aluminum orthoborate in C2/m
functional: DFT (r2SCAN)
density: 3.70 g/cc
energy above the convex hull of competing phases: 136 meV/atom
cohesive energy per atom: 6.48 eV/atom

A15 PbNb3
functional: DFT (PBE)
density: 10.41 g/cc
energy above the convex hull of competing phases: 115 meV/atom
cohesive energy per atom: 5.86 eV/atom
total DOS at the Fermi energy: 1.80 per eV per atom

MoVHf in Imma
functional: DFT (PBE)
density: 10.49 g/cc
cohesive energy per atom: 6.18 eV/atom
total DOS at the Fermi energy: 1.18 per eV per atom

AgAuBr2Cl2 in P21/c
functional: rev-vdW-DF2
density: 5.65 g/cc

MnC3Se in P-3m1
functional: r2SCAN+rVV10
density: 3.59 g/cc
energy above the convex hull of competing phases: 39 meV/atom
cohesive energy per atom: 6.19 eV/atom
total DOS at the Fermi energy: 0.00 per eV per atom

NaMnP in P4/nmm
functional: r2SCAN+rVV10
density: 3.27 g/cc
energy above the convex hull of competing phases: -145 meV/atom
cohesive energy per atom: 3.41 eV/atom
experiment: density = 3.13 g/cm³ (Cu2Sb type, measured density)

Fe2TiC in P4/nmm
functional: r2SCAN+rVV10
density: 6.38 g/cc
energy above the convex hull of competing phases: 100 meV/atom
cohesive energy per atom: 6.03 eV/atom
total DOS at the Fermi energy: 0.55 per eV per atom

monoclinic Bi2Pd
functional: DFT (r2SCAN)
density: 11.31 g/cc
cohesive energy per atom: 3.08 eV/atom
total DOS at the Fermi energy: 0.363 per eV per atom
experiment: density = 11.65 g/cm³ (α, X-ray density)

AuKRbAs in P2_1/m
functional: r2SCAN+rVV10
density: 5.45 g/cc
energy above the convex hull of competing phases: 2 meV/atom
cohesive energy per atom: 2.75 eV/atom

RuRhCa2O6 in C2/m
functional: DFT (r2SCAN)
density: 5.67 g/cc
energy above the convex hull of competing phases: 28 meV/atom
cohesive energy per atom: 5.29 eV/atom
total DOS at the Fermi energy: 0.27 per eV per atom

CoMoSi in Cmcm
functional: DFT (PBE)
density: 8.27 g/cc
energy above the convex hull of competing phases: -52 meV/atom
cohesive energy per atom: 5.78 eV/atom
total DOS at the Fermi energy: 0.68 per eV per atom

Ac2PtSi3 in P6/mmm
functional: DFT (r2SCAN)
density: 8.56 g/cc
energy above the convex hull of competing phases: -118 meV/atom
cohesive energy per atom: 5.47 eV/atom
total DOS at the Fermi energy: 0.52 per eV per atom

GaPdY in Pnma
functional: DFT (LDA)
density: 7.94 g/cc
total DOS at the Fermi energy: 0.59 per eV per atom

PdHgCaF6 in R-3
functional: DFT (r2SCAN)
density: 5.25 g/cc
energy above the convex hull of competing phases: 116 meV/atom
cohesive energy per atom: 3.63 eV/atom

GaSCl in Pca21
functional: r2SCAN+rVV10
density: 3.22 g/cc
energy above the convex hull of competing phases: -29 meV/atom
cohesive energy per atom: 3.56 eV/atom

VYLiO4 in Pnma
functional: r2SCAN+U
density: 3.91 g/cc
energy above the convex hull of competing phases: 91 meV/atom

CrNiSiO5 in C2/c
functional: r2SCAN+U
density: 4.48 g/cc
energy above the convex hull of competing phases: 138 meV/atom

LaRhSn in P-62m
functional: DFT (r2SCAN)
density: 8.66 g/cc
cohesive energy per atom: 5.15 eV/atom
total DOS at the Fermi energy: 0.83 per eV per atom

NbHf2O6Br in P1
functional: r2SCAN+rVV10
density: 6.80 g/cc
energy above the convex hull of competing phases: 88 meV/atom
cohesive energy per atom: 7.05 eV/atom

KCaCl3 in R-3
functional: r2SCAN+rVV10
density: 2.04 g/cc
energy above the convex hull of competing phases: 32 meV/atom
cohesive energy per atom: 4.02 eV/atom
experiment: KCaCl3 (chlorocalcite, Pnma): density = 2.155 g/cm³ (X-ray cell)

gamma-sodium ferrite
functional: DFT (r2SCAN)
density: 3.35 g/cc
energy above the convex hull of competing phases: 10 meV/atom
cohesive energy per atom: 4.64 eV/atom
experiment: NaFeO2 (phase not stated): density = 4.05 g/cm³

MnRb2S2 in Ibam
functional: DFT (r2SCAN)
density: 3.27 g/cc
energy above the convex hull of competing phases: -41 meV/atom
cohesive energy per atom: 3.46 eV/atom

AgLiO2 in Imm2
functional: DFT (r2SCAN)
density: 4.94 g/cc
energy above the convex hull of competing phases: 74 meV/atom
cohesive energy per atom: 3.36 eV/atom

thorium selenite in Pnnm
functional: DFT (r2SCAN)
density: 4.28 g/cc
energy above the convex hull of competing phases: 57 meV/atom
cohesive energy per atom: 5.03 eV/atom

AgMnF5 in C2/c
functional: DFT (r2SCAN)
density: 4.29 g/cc
cohesive energy per atom: 3.76 eV/atom
total DOS at the Fermi energy: 0.195 per eV per atom

NiRh2Sn2 in P-6m2
functional: DFT (r2SCAN)
density: 9.97 g/cc
energy above the convex hull of competing phases: 68 meV/atom
cohesive energy per atom: 4.73 eV/atom
total DOS at the Fermi energy: 0.46 per eV per atom

delafossite TaAgN2
functional: DFT (r2SCAN)
density: 9.79 g/cc
energy above the convex hull of competing phases: 232 meV/atom
cohesive energy per atom: 5.72 eV/atom

AlNi2LiO4 in Cmmm
functional: PBE+U
density: 4.93 g/cc

NbRb2Br6Cl in Fd-3m
functional: DFT (r2SCAN)
density: 3.54 g/cc
energy above the convex hull of competing phases: 29 meV/atom
cohesive energy per atom: 3.17 eV/atom

Fe2Co2LaSr3O12 in R3
functional: r2SCAN+U
density: 6.05 g/cc
energy above the convex hull of competing phases: 16 meV/atom
total DOS at the Fermi energy: 0.10 per eV per atom

B20 iron monosilicide
functional: DFT (r2SCAN)
density: 6.35 g/cc
energy above the convex hull of competing phases: -18 meV/atom
cohesive energy per atom: 4.94 eV/atom
total DOS at the Fermi energy: 0.33 per eV per atom
experiment: density = 6.1 g/cm³ (cubic, 298 K)

RbFeMo2O8 in P-3
functional: DFT (r2SCAN)
density: 3.73 g/cc
energy above the convex hull of competing phases: -7 meV/atom
cohesive energy per atom: 5.37 eV/atom